Simulation summary

When an isolated [100] nanowire with a diameter of 0.61 nm, made of NbP (space group I4_1md) (6 atoms per unit cell, composition Nb3P3) is calculated with RPBE on rescaled r²SCAN geometries (remark: this method missed its lab check on elements' work functions), the WF is 4.06 eV.

We ran rev-vdW-DF2 on NH overlayer on CoSi2(110) with both Co and Si exposed (supercell area of 1.21 nm²) and found that its φ (coverage 0.8 nm⁻²) is 4.84 eV, its mean atoms-in-molecules (Bader) net charge per adsorbate at 0.8 per square nanometre is -1.46 e, its φ (coverage 2.5 nm⁻²) is 4.36 eV, its mean atoms-in-molecules (Bader) net charge per adsorbate at 2.5 per square nanometre is -1.46 e, its φ (coverage 4.9 nm⁻²) is 3.53 eV and its mean atoms-in-molecules (Bader) net charge per adsorbate at 4.9 per square nanometre is -1.48 e.

When a free-standing 1.18 nm thick (111) film of Al3Sc (space group Pm-3m) (5 atomic layers, with 3.5 Cl atoms/nm² adsorbed in an ordered layer on the top face) is calculated with PBEsol on rescaled r²SCAN geometries (remark: this method missed its lab check on elements' work functions), the WF (avg. of top and bottom faces) is 4.41 eV.

When NO overlayer on CsCl-structured RuSi(110) with both Ru and Si exposed (supercell area of 0.97 nm²) is calculated with rev-vdW-DF2, the φ (coverage 8.2 nm⁻²) is 5.32 eV, the mean atoms-in-molecules (Bader) net charge per adsorbate at 8.2 per square nanometre is -0.81 e, the φ (coverage 9.3 nm⁻²) is 5.29 eV, the mean atoms-in-molecules (Bader) net charge per adsorbate at 9.3 per square nanometre is -0.74 e, the φ (coverage 10.3 nm⁻²) is 5.76 eV and the mean atoms-in-molecules (Bader) net charge per adsorbate at 10.3 per square nanometre is -0.66 e.

We ran RPBE on rescaled r²SCAN geometries on an isolated [100] nanowire with a diameter of 0.95 nm, made of RhAl (space group Pm-3m) (16 atoms per unit cell, composition Al8Rh8) (remark: this method missed its lab check on elements' work functions) and found that its WF is 4.23 eV.

We ran rev-vdW-DF2 on an adlayer of vtms on Al-terminated θ-CuAl2(001) (1.46 nm² cell, vtms: vinyltrimethylsilane, SiC5H12) (remark: the surface itself rearranges; a forced packing, past saturation) and found that its φ (coverage 3.4 nm⁻²) is 4.11 eV, its mean atoms-in-molecules (Bader) net charge per adsorbate at 3.4 per square nanometre is -1.33 e, its φ (coverage 4.1 nm⁻²) is 4.01 eV, its mean atoms-in-molecules (Bader) net charge per adsorbate at 4.1 per square nanometre is -1.35 e and its φ (coverage 5.5 nm⁻²) is 3.80 eV.

When Re grown pseudomorphically on monolayer MoS2 (1 ML thick) is calculated with r²SCAN+rVV10, the workfunction is 5.12 eV, the shortest interfacial bond length to substrate S is 2.29 Å, the QTAIM (Bader) charge per atom of the first layer is 0.41 e, the absolute value of the Hirshfeld-projected spin moment per atom, top layer is 0.00 μB and the d-band center of the top layer relative to the Fermi level is -1.12 eV.

We ran rev-vdW-DF2 on the OH adsorbate layer on the Si termination of ZrSi2(021) (axis convention c < a < b) (supercell area of 0.92 nm²) (remark: lies above a mixture of thinner and denser layers in rev-vdW-DF2) and found that its φ (coverage 6.6 nm⁻²) is 3.79 eV and its mean atoms-in-molecules (Bader) net charge per adsorbate at 6.6 per square nanometre is -0.81 e.

When a free-standing 0.98 nm diameter [100] nanowire of TaP (space group I41md) (16 atoms per repeat, as Ta8P8) is calculated with DFT (r2SCAN) (remark: this method missed its lab check on elements' work functions; magnetic here, unlike the bulk, perhaps spuriously), the WF is 4.45 eV.

We ran rev-vdW-DF2 on atomic Si adlayer on Ni(111) (supercell area of 0.85 nm²) (remark: at best metastable in rev-vdW-DF2) and found that its φ (coverage 15.3 nm⁻²) is 4.86 eV, its mean atoms-in-molecules (Bader) net charge per adsorbate at 15.3 per square nanometre is 0.20 e, its φ (coverage 16.5 nm⁻²) is 4.75 eV and its mean atoms-in-molecules (Bader) net charge per adsorbate at 16.5 per square nanometre is 0.20 e.

We ran rev-vdW-DF2//r²SCAN+rVV10 on RuO2(110) from a bare start, with 3.4 O per nm² substituted, each by 2 Cl (1.18 nm² supercell) (remark: its electronic state is in doubt) and found that its work function (WF) is 6.59 eV and its ΔΦ relative to the unmodified surface is 0.82 eV.

When an adlayer of atomic N on Mo/N-terminated β-Mo2N(001) (supercell area of 1.08 nm²) is calculated with rev-vdW-DF2 (remark: lies above a mixture of thinner and denser layers in rev-vdW-DF2), the φ (coverage 3.7 nm⁻²) is 4.19 eV and the mean atoms-in-molecules (Bader) net charge per adsorbate at 3.7 per square nanometre is -1.36 e.

We ran rev-vdW-DF2//r²SCAN+rVV10 on the clean (100) surface of cubic TaN after uptake of 10.4 F atoms/nm² (0.77 nm² supercell) (remark: r2SCAN+rVV10's magnetism here may be an artefact; the slab may be too thin; the starting surface has a lower form) and found that its work function (WF) is 7.10 eV and its ΔΦ relative to the unmodified surface is 3.58 eV.

We ran rev-vdW-DF2 on NH overlayer on CoSi(100) with both Co and Si exposed (supercell area of 1.17 nm²) and found that its φ (coverage 6.8 nm⁻²) is 3.07 eV, its mean atoms-in-molecules (Bader) net charge per adsorbate at 6.8 per square nanometre is -1.29 e, its φ (coverage 10.2 nm⁻²) is 2.42 eV and its mean atoms-in-molecules (Bader) net charge per adsorbate at 10.2 per square nanometre is -1.27 e.

When aluminum adlayer on aluminum-terminated Al3Ta(110) (supercell area of 1.4 nm²) is calculated with rev-vdW-DF2 (remark: lies above a mixture of thinner and denser layers in rev-vdW-DF2), the φ (coverage 2.2 nm⁻²) is 4.21 eV, the mean atoms-in-molecules (Bader) net charge per adsorbate at 2.2 per square nanometre is 0.01 e, the φ (coverage 4.3 nm⁻²) is 4.29 eV, the mean atoms-in-molecules (Bader) net charge per adsorbate at 4.3 per square nanometre is 0.03 e, the φ (coverage 6.5 nm⁻²) is 4.29 eV and the mean atoms-in-molecules (Bader) net charge per adsorbate at 6.5 per square nanometre is 0.04 e.

When an isolated [111] nanowire with a diameter of 0.43 nm, made of Rh (space group Fm-3m) (7 atoms per unit cell) is calculated with PBEsol on rescaled r²SCAN geometries (remark: this method missed its lab check on elements' work functions), the WF is 4.05 eV.

When an isolated [110] nanowire with a diameter of 1.16 nm, made of RhSi (space group P2_13) (54 atoms per unit cell, composition Rh27Si27) is calculated with DFT (r2SCAN) (remark: this method missed its lab check on elements' work functions), the WF is 4.76 eV.

When MeCp-covered Pt(111) (supercell area of 1.69 nm²) is calculated with rev-vdW-DF2, the φ (coverage 2.4 nm⁻²) is 3.75 eV, the mean atoms-in-molecules (Bader) net charge per adsorbate at 2.4 per square nanometre is -0.03 e, the φ (coverage 3.0 nm⁻²) is 3.60 eV, the mean atoms-in-molecules (Bader) net charge per adsorbate at 3.0 per square nanometre is -0.06 e, the φ (coverage 4.1 nm⁻²) is 3.94 eV and the mean atoms-in-molecules (Bader) net charge per adsorbate at 4.1 per square nanometre is -0.06 e.

When pseudomorphic Ir on monolayer WS2 (1 monolayer) is calculated with r²SCAN+rVV10, the workfunction is 4.61 eV, the shortest interfacial bond length to substrate S is 2.13 Å, the QTAIM (Bader) charge per atom of the first layer is -0.02 e, the absolute value of the Hirshfeld-projected spin moment per atom, top layer is 0.44 μB and the d-band center of the top layer relative to the Fermi level is -1.52 eV.

We ran rev-vdW-DF2 on Mo5Si3(110)-Si surface carrying an atomic Br adlayer (supercell area of 1.01 nm²) (remark: the surface itself rearranges) and found that its φ (coverage 9.9 nm⁻²) is 5.19 eV and its mean atoms-in-molecules (Bader) net charge per adsorbate at 9.9 per square nanometre is -0.49 e.

When adsorbed layer of Cl atoms on Al/Co-terminated CoAl(110) (supercell area of 0.91 nm²) is calculated with rev-vdW-DF2, the φ (coverage 1.1 nm⁻²) is 4.96 eV, the mean atoms-in-molecules (Bader) net charge per adsorbate at 1.1 per square nanometre is -0.66 e, the φ (coverage 3.3 nm⁻²) is 4.90 eV, the mean atoms-in-molecules (Bader) net charge per adsorbate at 3.3 per square nanometre is -0.65 e, the φ (coverage 4.4 nm⁻²) is 4.84 eV and the mean atoms-in-molecules (Bader) net charge per adsorbate at 4.4 per square nanometre is -0.65 e.

When initially bare Al(111), after adsorbing 14.5 Cl per nm² (0.83 nm² cell) is calculated with RPBE//r²SCAN+rVV10 (remark: a rebuilt layer, which a real surface needn't reach; r2SCAN+rVV10 missed its lab check on level shifts), the work function (WF) is 5.59 eV and the ΔΦ relative to the unmodified surface is 1.57 eV.

When a self-supporting film (orientation (11-20), thickness 1.13 nm) of MoP (space group P-6m2) (7 monolayers) is calculated with DFT (r2SCAN) (remark: this method missed its lab check on elements' work functions; magnetic here, unlike the bulk, perhaps spuriously), the WF is 4.48 eV.

We ran RPBE on rescaled r²SCAN geometries on a self-supporting film (orientation (111), thickness 0.62 nm) of NiSi2 (space group Fm-3m) (atomic layers: 6, termination: Si on Ni (both surfaces), as-cut outer layer spacing: 0.78 Å, adsorbate: H (ordered, top surface), coverage: 8 atoms/nm²) (remark: this method missed its lab check on elements' work functions) and found that its WF (avg. of top and bottom faces) is 4.87 eV.

We ran rev-vdW-DF2 on atomic Al adlayer on Ru(0001) (supercell area of 1.02 nm²) and found that its φ (coverage 13.8 nm⁻²) is 4.55 eV, its mean atoms-in-molecules (Bader) net charge per adsorbate at 13.8 per square nanometre is 0.72 e, its φ (coverage 15.7 nm⁻²) is 4.43 eV and its mean atoms-in-molecules (Bader) net charge per adsorbate at 15.7 per square nanometre is 0.69 e.

When an isolated [001] nanowire with a diameter of 0.59 nm, made of IrSi (space group Pnma) (12 atoms per unit cell, composition Ir6Si6) is calculated with RPBE on rescaled r²SCAN geometries (remark: this method missed its lab check on elements' work functions; partly reconstructed from the ideal cut), the WF is 4.51 eV.

When C6H6 adsorbed on Mo(111) (supercell area of 1.55 nm²) is calculated with rev-vdW-DF2 (remark: a forced packing, past saturation), the φ (coverage 3.2 nm⁻²) is 3.36 eV and the mean atoms-in-molecules (Bader) net charge per adsorbate at 3.2 per square nanometre is -0.99 e.

When initially bare Cu(100), after adsorbing 3.9 O per nm² (1.01 nm² cell) is calculated with rev-vdW-DF2//r²SCAN+rVV10 (remark: r2SCAN+rVV10 missed its lab check on level shifts), the work function (WF) is 5.25 eV and the ΔΦ relative to the unmodified surface is 0.49 eV.

When a coherent epitaxial Pd film on V(110) (1 ML thick) is calculated with r²SCAN+rVV10 (remark: the slab's magnetism may be an artefact), the workfunction is 4.25 eV, the shortest interfacial bond length to substrate V is 2.59 Å, the QTAIM (Bader) charge per atom of the first layer is -0.43 e, the absolute value of the Hirshfeld-projected spin moment per atom, top layer is 0.00 μB and the d-band center of the top layer relative to the Fermi level is -2.86 eV.

When a full inhibitor layer of bis(dimethylamino)dimethylsilane (bound by SiMe2(NMe2)2 → SiC4H12N* + C2H6N*) on pristine TiN(100) (1.1 molecules per nm² in a 1.78 nm² surface cell) is calculated with r²SCAN+rVV10, the surface work function is 2.37 eV.

When CH3 adlayer on Al-terminated RuAl(100) (supercell area of 1.07 nm²) is calculated with rev-vdW-DF2, the φ (coverage 0.9 nm⁻²) is 3.73 eV, the mean atoms-in-molecules (Bader) net charge per adsorbate at 0.9 per square nanometre is -0.80 e, the φ (coverage 2.8 nm⁻²) is 4.30 eV, the mean atoms-in-molecules (Bader) net charge per adsorbate at 2.8 per square nanometre is -0.78 e, the φ (coverage 5.6 nm⁻²) is 4.90 eV and the mean atoms-in-molecules (Bader) net charge per adsorbate at 5.6 per square nanometre is -0.75 e.

We ran rev-vdW-DF2 on an adlayer of atomic C on W(110) (1.14 nm² cell) (remark: the surface itself rearranges; lies above a mixture of thinner and denser layers in rev-vdW-DF2) and found that its φ (coverage 8.8 nm⁻²) is 5.02 eV, its mean atoms-in-molecules (Bader) net charge per adsorbate at 8.8 per square nanometre is -1.37 e, its φ (coverage 9.7 nm⁻²) is 5.30 eV and its mean atoms-in-molecules (Bader) net charge per adsorbate at 9.7 per square nanometre is -1.34 e.